Simulation summary

## ordered MgSe0.5Te0.5 in P4/mmm
DFT-HSE06 results
unit-cell edge length a: 4.043 angstrom
lattice parameter c: 5.695 angstrom
mass per unit volume: 4.551 g/cm³
mean NN distance: 2.848 angstrom
shortest Te–neighbor distance in the first coordination shell: 2.848 angstrom
maximum first-shell bond length around tellurium: 2.859 angstrom

## Li3Au3H4F2 in Cm
vdW-DF2 results
E_form: -1.04 eV per atom

## Mn2SnNi9 in P-3m1
optB88-vdW results
DOS near EF (about ±0.4 eV): 1.053 states/eV per atom
spin polarisation of the electronic states near the Fermi level: 2.89 %
maximum spin magnetic moment on a single atom: 3.225 Bohr magnetons

## YNb2Ni2 in I4/mmm
DFT-r2SCAN results
softest optical mode frequency at q = 0 (negative if unstable): -108.8 cm^-1

## NbSnS2Se2 in P-3m1
DFT (LDA) results
calculated E_gap: 0.00 eV

## NbNi2Mg in P4/mmm, lattice fixed to that of NbNi2In
LDA (VWN) results
DOS near EF (about ±0.2 eV): 0.650 states/eV per atom
mean carrier speed at the Fermi energy: 3.434 10⁵ m/s

## ZrPt2SSe5 in P3m1, +1.5% uniaxial strain parallel to [0001]
r2SCAN+D3(BJ) results
mean atomic volume: 22.1 Å³/atom

## LaAl2Si2 in P-3m1, ε_biax = +3% in the (0001) plane
PET-MAD-S 1.6 (machine-learned potential) results
softest optical mode frequency at q = 0 (negative if unstable): 115.5 cm^-1

## ordered In0.6Ga0.4As0.8P0.2 in Cm
HSEsol results
directional harmonic mean hole mass ⟨1/mh*⟩⁻¹: 0.119 m_0
formation energy referenced to the Imm2 phases of Ga5As4P and In5As4P: 18.41 meV per atom

## YZrPtPd in F-43m
vdW-DF2 results
mean atomic volume: 21.6 Å³/atom

## Li3CuCl4 in I-42m
DFT-r2SCAN results
remark: without LO-TO splitting
highest-frequency Γ mode without LO–TO splitting: 381 cm^-1

## CdHg2ZnTe4 in P-4m2
GAM results
elastic constant C44: 17.64 GPa
Poisson's ratio (Hill): 0.301
longitudinal sound speed in the polycrystalline material: 2.747 km s⁻¹
shear sound speed (polycrystalline): 1.465 km s⁻¹
Debye characteristic temperature from elastic data: 146.0 K

## rock-salt NaBr in Fm-3m
WC results
calculated smallest valence-to-conduction band gap at the same k-point: 4.049 eV
experimental value: band gap = 7.5 eV (rock-salt, approximate)

## BaCu2GeS3Se in P1
DFT-PBEsol results
remark: doubtful
εs: 12.7

## MgSn5 in Cmmm
PET-OMat-S (machine-learned potential) results
remark: without LO-TO splitting
highest-frequency Γ mode without LO–TO splitting: 145 cm^-1

## Sc2HfVO in P4/mmm, lattice fixed to that of Sc2HfNbO
DFT-HSE06 results
DOS near EF (about ±0.2 eV): 0.507 states/eV per atom
spin polarisation of the electronic states near the Fermi level: -38.60 %
maximum spin magnetic moment on a single atom: 2.748 Bohr magnetons

## Ta2Co3Cu in R-3m, +2.25% shear strain between [0001] and [1-100]
EAM (force field) results
remark: without LO-TO splitting
highest-frequency Γ mode without LO–TO splitting: 415 cm^-1

## Mg3Zn3S2Te4 in P3m1, lattice fixed to that of Cd3Zn3S2Te4
mBJ results
calculated smallest valence-to-conduction band gap at the same k-point: 1.780 eV

## Cd2HgS3 in Cmc2_1
DD-r2SCANH results
calculated E_gap: 1.93 eV

## ScTiO in P4/nmm
SevenNet-0 (machine-learned potential) results
B0: 205 GPa

## K3CdH5 in I4/mcm
MACE-MPA-0 (machine-learned potential) results
remark: without LO-TO splitting
highest-frequency Γ mode without LO–TO splitting: 1469 cm^-1

## VMnGa in I4mm
MN12-L results
DOS near EF (about ±0.2 eV): 0.865 states/eV per atom
mean carrier speed at the Fermi energy: 2.692 10⁵ m/s

## Mg2NiPd in Fm-3m
DFT (LDA) results
DOS near EF (about ±0.2 eV): 0.505 states/eV per atom
mean carrier speed at the Fermi energy: 5.892 10⁵ m/s

## Al4P2AsSb in Amm2
DFT-r2SCAN results
unit-cell edge length a: 4.027 angstrom
lattice parameter b: 8.061 angstrom
lattice parameter c: 11.41 angstrom
mass per unit volume: 3.287 g/cm³
mean NN distance: 2.430 angstrom
shortest P–neighbor distance in the first coordination shell: 2.378 angstrom

## Ti5Fe in P4/mmm
DFT-PBEsol results
mean atomic volume: 15.2 Å³/atom

## TaCrSiC3 in P3m1
DFT-PBEsol results
mean atomic volume: 11.6 Å³/atom

## Pb3Zr2SnO9 in P3m1
SevenNet-0+D3(BJ) (machine-learned potential) results
remark: without LO-TO splitting
highest-frequency Γ mode without LO–TO splitting: 770 cm^-1

## ordered Hf0.5Ti0.5Se1.25S0.75 in P1
r2SCAN+rVV10 results
calculated E_gap: 0.23 eV

## Zr3FeRh2 in P4/mmm
DFT-r2SCAN results
DOS near EF (about ±0.2 eV): 0.739 states/eV per atom
spin polarisation of the electronic states near the Fermi level: 18.18 %
maximum spin magnetic moment on a single atom: 1.922 Bohr magnetons

## MgGeAs2O8 in C2/m
MACE-MPA-0+D3(BJ) (machine-learned potential) results
B0: 80 GPa

## TiWCN in Pmn2_1
DFT-PBEsol results
resistivity ρ at 300 K: 65.4 μΩ-cm

## Sn3Ge8Pb in P3m1
GFN1-xTB (tight binding) results
polycrystalline shear modulus in the Voigt-Reuss-Hill approximation: 20.95 GPa
Hill-averaged Young's modulus: 56.49 GPa
elastic constant C11: 87.60 GPa
elastic constant C12: 54.54 GPa
elastic constant C13: 39.82 GPa
elastic constant C33: 116.4 GPa